Simulation summary

crystal	space group	system	theory	remark	result
reconstructed OH-terminated amorphous SiO2 after addition of HCl at 4.1 per nm²	-	recoil ejection of SiCl2 from the surface, single-trajectory MD, 24.4 eV recoil of the whole SiCl2 group along the outward surface normal, 2 Si-O bonds to the surface, Si 2.29 Å below the highest atom, 1.45 nm² cell, 0 K, departing fragment including ligands taken along by the kicked atoms and excluding any that broke off	r²SCAN molecular dynamics	a learned potential made the glass	kinetic energy of the departing fragment along the surface normal at t = 76.45 fs 5.36 eV; kinetic energy of the departing fragment along the surface normal at t = 91.45 fs 4.80 eV; kinetic energy of the departing fragment along the surface normal at t = 107.95 fs 4.79 eV
Al3O3N glass	-	reaction Al-O + NH3 → Al-NH2 + H-O of one molecule with one Al-O bond, at one 1.98 Å bond picked for a low transition state, with the attacked Al bonded to 4 O and 1 N, and the leaving O to 3 Al at angles of 89° and 138° to the bond, with the molecule beside it, before it reacts	r²SCAN+rVV10	a learned potential made the glass; other bonds change too	interatomic distance from the attacked Al center to the leaving-group O 2.05 Å; internuclear distance r between the attacked aluminum and the nitrogen of the attacking molecule 2.85 Å; interatomic distance between the reacting molecule's N and the migrating H 1.02 Å; distance between the leaving-group oxygen and the transferring hydrogen 2.21 Å
Si3Ge in the P-4m2 structure with 0.521% substitution of Si by Bi (1.9×10²⁰ cm⁻³)	-	ordered alloy, periodic neutral dopants, site beside 2 Si and 2 Ge, undoped r2SCAN lattice, site symmetry mm2, no SOC	LAK on r²SCAN geometries	the same calculation in HSE06 missed its lab check; another form is close in energy, and other methods may prefer it	Drude effective mass in the c direction of the dopant-free host with the same number of electrons in rigid bands 0.315 m_0; optical effective mass perpendicular to the c axis (undoped host, rigid bands, same electron concentration) 0.557 m_0
bare GaN(10-10)	-	reaction TiCl4 → TiCl3* + Cl* (dissociative adsorption), 0.99 nm² supercell	r²SCAN+rVV10	other bonds change too; the saddle covers only a later part of the step	TS bond length of the new Ti-N bond 2.02 Å; TS bond length of the new Cl-Ga bond 2.19 Å; saddle-point distance R(Ti···Cl) of the bond broken in the reaction 3.07 Å
C on Si's site with added H near the interface of nitrided SiO2 on the polar faces of 4H-SiC	-	5.8 Å into 4H-SiC from interface 1, Si face (0001) of 4H-SiC against nitrided SiO2	DFT-HSE06	one site in one model	total spin moment in charge state 0 1 Bohr magnetons; Hirshfeld spin moment of the C atom carrying the most spin, charge state 0 0.43 Bohr magnetons
a single Ni adatom at an A step (with a square microfacet) of Pd(111)	-	-	r²SCAN+rVV10	this method missed its lab check on barriers; the slab's magnetism may be an artefact	upper-terrace surface diffusion activation energy, hop mechanism 0.159 eV; migration barrier along the step bottom, by hopping 0.498 eV; hopping barrier for interlayer transport down the step, measured from the upper-edge site 0.668 eV; ES barrier for descent by hopping, E_saddle(step) − E_saddle(terrace) 0.607 eV; Eex for descent of the step (from the upper edge) 0.304 eV; Ehrlich–Schwoebel barrier for exchange (step-descent saddle energy minus terrace saddle energy) 0.243 eV
conversion of adsorbed H2O to adsorbed OH plus adsorbed hydrogen on Ir(111) covered beforehand by 1.9 hfac per nm²	-	1.61 nm² cell, hfac: hexafluoroacetylacetonate	optB88-vdW//rev-vdW-DF2	the same calculation in rev-vdW-DF2 missed its lab check on clean surfaces' barriers; the layer rearranges into a higher form than its reference, and a lower one may exist	barrier height from the adsorbed reactant to the transition state 1.09 eV; ETS − E(separately adsorbed products) 0.55 eV
the aqueous cleavage of the Ge-Ge bond of Ge(OH)3-GeH3 (a cluster model of germanium) by F⁻ with NH4⁺	-	3 further explicit waters, etchant at 1 mol/L, its parts already together, associative path	LC-ωPBE-D3(BJ)/SMD//B3LYP-D4	this method missed its lab check; the change with temperature is unreliable; ωB97M-V's barriers for Ge and SiGe are far above those from measured etch rates	per-bond log10 TST rate (rate in s⁻¹) for 1 M preassociated etchant at T = 80 °C -10.5
bare W(110)	-	band of the in-plane vibration of H bonded to three W (the lower in wavenumber of 2 such; 2 modes per cell) at the reacting site after the step aniline → NHPh* + H* (aniline dissociates at a bond to H), 1.1 nm² cell	DFT-PBEsol	such values missed their lab check in r2SCAN+rVV10; the product may have lower forms	intensity-weighted mean harmonic frequency 590 cm⁻¹
thallium-doped R3m InGaZnO4 with a dopant concentration of 1.4×10²¹ cm⁻³ (11.1% of the zinc sites)	-	crystalline, Ga and Zn in distinct layers, ordered neutral dopants, lattice constants fixed at pristine r2SCAN values, SOC neglected	HSE06 on r²SCAN geometries	this method missed its lab check	Burstein–Moss shift of the undoped host at the same electron concentration in the rigid-band approximation 1.341 eV; optical effective mass for the same electron doping modeled by a rigid Fermi-level shift in the undoped host 0.455 m_0; rigid-band unscreened plasma energy of the pristine host at equal electron density 2.03 eV
SiCl4 adsorbed on the Co/Si-terminated (100) surface of CoSi precovered with 1.3 iPr-amd per nm²	-	1.56 nm² cell, iPr-amd: N,N'-diisopropylacetamidinate	optB88-vdW//rev-vdW-DF2	the same calculation in rev-vdW-DF2 missed its lab check on clean surfaces	Ead (negative = bound) -0.66 eV
initially unpassivated 4H-SiC(11-20) with 3.7 nm⁻² adsorbed Cl	-	reaction 1/2 Cl2(g) → Cl(surface), 1.07 nm² surface cell	r²SCAN+rVV10	this method missed its lab check on metals	average reaction energy from zero to this coverage -2.45 eV; incremental reaction energy, averaged from 1.9 per nm² up to this coverage -2.44 eV
gaseous CoCp(C2H4)2	-	name: (cyclopentadienyl)bis(ethylene)cobalt	binary-encounter-Bethe (BEB) theory on G0W0 levels//ωB97X-D3(BJ)	not checked against measurements	total ionisation cross section σ_ion for 8 eV electrons 0.183 Å²; total ionisation cross section σ_ion for 10 eV electrons 1.05 Å²; total ionisation cross section σ_ion for 12 eV electrons 2.46 Å²; total ionisation cross section σ_ion for 15 eV electrons 5.30 Å²; total ionisation cross section σ_ion for 20 eV electrons 11.0 Å²; total ionisation cross section σ_ion for 30 eV electrons 19.6 Å²
clean AlN(10-10) slab	-	reaction NH2N(CH3)2(g) → NH2* + N(CH3)2* (dissociative adsorption; NH2 goes to the N atom and N(CH3)2 to the Al atom) at two top atoms that face each other across a trough (bare Al and bare N), 1.23 nm² supercell	transition-state theory on rev-vdW-DF2//r²SCAN+rVV10	r2SCAN+rVV10 missed its lab check on barriers	log10 of the reaction rate per free site (s⁻¹) from the gas phase at 1 Torr and 1100 °C 2.5; log10 of the reaction rate per free site (s⁻¹) from the gas phase at 1 Torr and 1350 °C 2.5; log10 of the reaction rate per free site (s⁻¹) from the gas phase at 1 Torr and 1600 °C 2.5; base-10 logarithm of the forward reaction rate constant (s⁻¹) from the adsorbed complex at 1100 °C 6.4; base-10 logarithm of the forward reaction rate constant (s⁻¹) from the adsorbed complex at 1350 °C 7.8; base-10 logarithm of the forward reaction rate constant (s⁻¹) from the adsorbed complex at 1600 °C 8.7
amorphous In-Zn mixed oxide with a molar In-to-Zn ratio of 1:1	-	O atom (bonded to 2 In and 2 Zn; 2.90 Å from the defect) at an O vacancy (charge 0; the missing O was bonded to 3 In and 1 Zn; nearest metals Zn at 1.6 Å, In at 2.0 Å, In at 2.0 Å, In at 2.9 Å and In at 3.1 Å)	LAK on r²SCAN geometries	such values missed their lab check; a learned potential made the glass	electric quadrupole coupling constant C_Q of the O-17 nucleus 2.06 MHz
Ge (germanium)	-	complex formed by boron on a lattice site and fluorine at an interstitial site, expt. lattice, q = 0, sym. Cs	RPBE	-	F-B bond distance at the defect in the 64-site cell with one k-point 1.485 Å
S in place of Si at the coincidence heterointerface of tetragonal MoSi2(110) and pure Ti(0001)	-	occupying the Si lattice site 1.0 Å from the boundary plane, 0.71 nm² of interface per impurity atom, 4:9 surface cell coincidence, in-plane misorientation 0.1°, Ti slab strained by 2.8% and 2.5%	DFT-r2SCAN	not checked against measurements; an idealized interface, with no sites tried inside the Ti; a lower structure may exist; a lower, rearranged form isn't counted	impurity segregation energy with respect to a substitutional lattice site in bulk MoSi2 (negative if bound) -1.20 eV
AlF_ads on rhodium (100)	-	-	detailed balance with unit sticking on rev-vdW-DF2	this method missed its lab check on binding energies	log₁₀ of the desorption rate coefficient in s⁻¹ at 200 °C -21.8; log₁₀ of the desorption rate coefficient in s⁻¹ at 300 °C -15.2; log₁₀ of the desorption rate coefficient in s⁻¹ at 400 °C -10.7
HfO2 (hafnia)	Pca21	complex formed by a fluorine-on-oxygen substitution and a titanium-on-hafnium substitution, charge 0, spin 1/2, on the O site with 3 Hf at a mean 2.10 Å, about C1 symmetry, nucleus: Ti with 6 O at 2.04 to 2.39 Å and 1 F at 2.15 Å, part of the defect and with the most spin	DD-PBE0 on HSE06 geometries	the electron may be partly the host's own	∫(ρ↑ − ρ↓) dV over the atom's Voronoi cell 0.906 electrons
GaP (gallium(III) phosphide)	-	arsenic at an interstitial site, q = -1, without phonon-carrier scattering	r²SCAN + T-matrix and Boltzmann transport	this method missed its lab check on dopants that give free carriers; the defect's scattering is probably a little low	phonon thermal conductivity at 300 K and a defect density of 1 × 10¹⁷ cm⁻³ 101 W/m·K; lattice thermal conductivity κL (300 K, 1e18 defects/cm³) 86.0 W/m·K; κ_lat(300 K) at a defect concentration of 1×10¹⁹ cm⁻³ 52.3 W/m·K; phononic thermal conductivity at 300 K with 1 × 10²⁰ defects per cubic centimeter 23.4 W/m·K
intermediate of the gas-phase ligand exchange Rh(C2H4)2(acac) + GeH4 → RhH(C2H4)2 + GeH3OC(CH3)(CHC(CH3)(O))	-	singlet, whose only reacting bonds are the old Rh-O and the new Rh-H; acac: acetylacetonate	PBE0-D3(BJ)//ωB97X-D3(BJ)	not checked against measurements	enthalpy change from the free reactants at 298 K 0.0 kJ/mol
amorphous InGaZnO_x (In/Ga/Zn molar ratio 1/3/6)	-	O atom (bonded to 1 In, 1 Ga and 2 Zn at 1.85 to 2.32 Å), no defects, quench #7	r²SCAN with semicore states	such values missed their lab check; a learned potential made the glass; the sign means little, as η is near 1	electric quadrupole coupling constant C_Q of the O-17 nucleus 3.16 MHz
(0001) face of beta-Si3N4 carrying 6.0 NH2 sites and 6.0 NH sites per nm²	-	band of the Si-N stretch of NH bonded to Hf and Si (mixed with the motion of the slab's own bonds; twist of NH2 bonded to Hf and Si; 2 modes per cell) at the reacting site before the step N-Hf(NH2)(NMe2)2* + NH3 → N-Hf(NH2)2(NMe2)* + HNMe2 (earlier: Hf(NMe2)4 binds at N-H and loses NMe2 as HNMe2, then NH3 replaces the grafted group's NMe2 with NH2, releasing HNMe2), cell area 1.5 nm²	DFT-PBEsol	not checked against measurements	IR intensity per cell with the field normal to the surface 60 km/mol
the reaction Al(C2H5)2(acac)* → Al(C2H5)2* + acac* on Al/Cu-terminated η2-CuAl(001) (axes b < c < a)	-	acac: acetylacetonate	rev-vdW-DF2	this method missed its lab check; no saddle, and the path may rise further	energy of the highest point on the proposed path relative to the adsorbed reactant 1.39 eV; E_max(proposed path) − E(gas-phase reactant) -0.89 eV